{"compound": "dithionitronium hexafluoroarsenate", "space_group": "C2/m, monoclinic", "method": "r2SCAN+rVV10", "bulk over shear modulus": 2.80, "longitudinal sound speed [km/s]": 3.14, "transverse sound speed [km/s]": 1.54, "mean sound speed [km/s]": 1.73, "Debye temperature [K]": 209, "minimum lattice thermal conductivity [W/(m K)]": 0.57}